{"compound": "In2Al3As4Sb", "space_group": "R3m", "system": "on the lattice of In2Al3P4Sb", "method": "r2SCAN", "mean NN distance [Å]": 2.467, "mean distance d_avg of the 4 nearest atoms from the As site [Å]": 2.496}
{"compound": "rhombohedral BaAu2Ga", "space_group": "R-3m", "system": "in the BaCu2Ga lattice", "method": "r2SCAN", "mean NN distance [Å]": 2.744, "mean distance d_avg of the 6 nearest atoms from the Au site [Å]": 2.722}
{"compound": "PtIn4", "space_group": "Pm-3m", "system": "on the lattice of CoIn4", "method": "r2SCAN", "mean NN distance [Å]": 2.683, "mean distance d_avg of the 6 nearest atoms from the Pt site [Å]": 2.478}
{"compound": "tetragonal Co2NbSi2", "space_group": "I4/mmm", "system": "in the Co2HfSi2 lattice", "method": "r2SCAN", "mean NN distance [Å]": 2.349, "mean distance d_avg of the 16 nearest atoms from the Nb site [Å]": 2.940}
{"compound": "rhombohedral CdZn4S4Te", "space_group": "R3m", "system": "in the MgZn4S4Te lattice", "method": "r2SCAN", "mean NN distance [Å]": 2.364, "mean distance d_avg of the 4 nearest atoms from the Cd site [Å]": 2.491}
{"compound": "orthorhombic CaGeO3", "space_group": "Cmcm", "system": "in the CaSnO3 lattice", "method": "r2SCAN", "mean NN distance [Å]": 2.079, "mean distance d_avg of the 6 nearest atoms from the Ge site [Å]": 2.013}
{"compound": "hexagonal NbSe", "space_group": "P6_3/mmc", "system": "in the NbS lattice", "method": "r2SCAN", "mean NN distance [Å]": 2.524, "mean distance d_avg of the 6 nearest atoms from the Se site [Å]": 2.524}
{"compound": "MgMo2Au3", "space_group": "P4/mmm", "system": "on the lattice of MgMo2Rh3", "method": "r2SCAN", "mean NN distance [Å]": 2.701, "mean distance d_avg of the 12 nearest atoms from the Au site [Å]": 2.747}
{"compound": "cubic RhSn2", "space_group": "Fm-3m", "system": "+2% equibiaxial strain in (001), other strain components zero", "method": "r2SCAN", "mean NN distance [Å]": 2.785, "minimum first-shell distance around Sn [Å]": 2.785, "longest Sn bond length in the first coordination shell [Å]": 2.785}
{"compound": "orthorhombic SiS2", "space_group": "Ibam", "system": "under +3.6% shear between [100] and [010]", "method": "r2SCAN+D3(BJ)", "mean NN distance [Å]": 2.128, "minimum first-shell distance around Si [Å]": 2.128, "longest Si bond length in the first coordination shell [Å]": 2.129}
{"compound": "Mo4W5", "space_group": "P-3m1", "system": "+3% shear strain between [1-100] and [0001]", "method": "r2SCAN", "mean NN distance [Å]": 2.725, "minimum first-shell distance around Mo [Å]": 2.724, "longest Mo bond length in the first coordination shell [Å]": 2.766}
{"compound": "orthorhombic NbZr2TiN4", "space_group": "Pmm2", "system": "in the HfZr2TiN4 lattice", "method": "r2SCAN", "mean NN distance [Å]": 2.211, "mean distance d_avg of the 6 nearest atoms from the Nb site [Å]": 2.247}
{"compound": "AuB", "space_group": "I4/mmm", "system": "on the lattice of PtB", "method": "r2SCAN", "mean NN distance [Å]": 1.900, "mean distance d_avg of the 4 nearest atoms from the Au site [Å]": 2.189}
{"compound": "trigonal Zr6CN5", "space_group": "P-3m1", "system": "in the Ti6CN5 lattice", "method": "r2SCAN", "mean NN distance [Å]": 2.120, "mean distance d_avg of the 6 nearest atoms from the Zr site [Å]": 2.124}
{"compound": "rhombohedral HgMn3S2Te2", "space_group": "R3m", "system": "in the HgZn3S2Te2 lattice", "method": "r2SCAN", "mean NN distance [Å]": 2.499, "mean distance d_avg of the 4 nearest atoms from the Mn site [Å]": 2.506}
{"compound": "MgLaCu2Zn2", "space_group": "P-3m1", "system": "on the lattice of MgLaAu2Zn2", "method": "r2SCAN", "mean NN distance [Å]": 2.775, "mean distance d_avg of the 10 nearest atoms from the Cu site [Å]": 2.937}
{"compound": "orthorhombic Au2Pt", "space_group": "Immm", "system": "in the Rh2Pt lattice", "method": "r2SCAN", "mean NN distance [Å]": 2.711, "mean distance d_avg of the 12 nearest atoms from the Au site [Å]": 2.721}
{"compound": "PdNiSn4", "space_group": "P4/mmm", "system": "on the lattice of PdAuSn4", "method": "r2SCAN", "mean NN distance [Å]": 2.840, "mean distance d_avg of the 8 nearest atoms from the Ni site [Å]": 2.830}
{"compound": "tetragonal WMoSn", "space_group": "I4/mmm", "system": "+1% equibiaxial strain in (001), other strain components zero", "method": "r2SCAN", "mean NN distance [Å]": 2.756, "minimum first-shell distance around W [Å]": 2.693, "longest W bond length in the first coordination shell [Å]": 3.228}
{"compound": "hexagonal Cu3O", "space_group": "P6_322", "system": "in the Cu3N lattice", "method": "r2SCAN", "mean NN distance [Å]": 2.023, "mean distance d_avg of the 6 nearest atoms from the O site [Å]": 2.023}
{"compound": "rhombohedral KTlPb2Cl6", "space_group": "R3", "system": "+3% equibiaxial strain in (10-10), other strain components zero", "method": "r2SCAN", "mean NN distance [Å]": 2.926, "minimum first-shell distance around K [Å]": 3.231, "longest K bond length in the first coordination shell [Å]": 3.272}
{"compound": "rhombohedral MgHgZn2Se4", "space_group": "R3m", "system": "in the MgHgZn2S4 lattice", "method": "r2SCAN", "mean NN distance [Å]": 2.391, "mean distance d_avg of the 4 nearest atoms from the Se site [Å]": 2.425}
{"compound": "hexagonal Y4InAl", "space_group": "P-6m2", "system": "in the Sc4InAl lattice", "method": "r2SCAN", "mean NN distance [Å]": 2.928, "average Y-site bond length (first coordination sphere) [Å]": 3.191}
{"compound": "orthorhombic MoWAl", "space_group": "Fmm2", "system": "in the TiWAl lattice", "method": "r2SCAN", "mean NN distance [Å]": 2.697, "mean distance d_avg of the 14 nearest atoms from the Mo site [Å]": 2.926}
{"compound": "wurtzite BP", "system": "+1.5% equibiaxial strain in (10-10), other strain components zero", "method": "r2SCAN", "mean NN distance [Å]": 1.965, "minimum first-shell distance around B [Å]": 1.965, "longest B bond length in the first coordination shell [Å]": 2.008}
{"compound": "beta-HgS", "space_group": "F-43m", "system": "+1.2% shear strain between [110] and [001]", "method": "PBEsol", "mean NN distance [Å]": 2.549, "minimum first-shell distance around Hg [Å]": 2.549, "longest Hg bond length in the first coordination shell [Å]": 2.551}
{"compound": "trigonal Ni2Cd3", "space_group": "P-3m1", "system": "in the Pd2Cd3 lattice", "method": "r2SCAN", "mean NN distance [Å]": 2.654, "mean distance d_avg of the 11 nearest atoms from the Ni site [Å]": 2.838}
{"compound": "triclinic KGaSnSeS3", "space_group": "P1", "system": "in the KGaGeSeS3 lattice", "method": "HSE06", "mean NN distance [Å]": 2.423, "mean distance d_avg of the 4 nearest atoms from the Sn site [Å]": 2.439}
{"compound": "chalcopyrite CdSiAs2", "system": "+2% equibiaxial strain in (100), other strain components zero", "method": "HSE06", "mean NN distance [Å]": 2.467, "minimum first-shell distance around Cd [Å]": 2.685, "longest Cd bond length in the first coordination shell [Å]": 2.689}
{"compound": "rhombohedral LaGaO3", "space_group": "R-3c", "system": "-3% strain along the [0001] axis, no transverse cell relaxation", "method": "r2SCAN", "mean NN distance [Å]": 2.053, "minimum first-shell distance around Ga [Å]": 1.961, "longest Ga bond length in the first coordination shell [Å]": 1.961}
{"compound": "orthorhombic ZrPtPdZn", "space_group": "Imm2", "system": "in the ZrPtNiZn lattice", "method": "r2SCAN", "mean NN distance [Å]": 2.710, "mean distance d_avg of the 8 nearest atoms from the Pd site [Å]": 2.710}
{"compound": "orthorhombic CsKLi4AsP", "space_group": "Pmm2", "system": "in the CsRbLi4AsP lattice", "method": "HSE06", "mean NN distance [Å]": 2.769, "mean distance d_avg of the 20 nearest atoms from the K site [Å]": 3.935}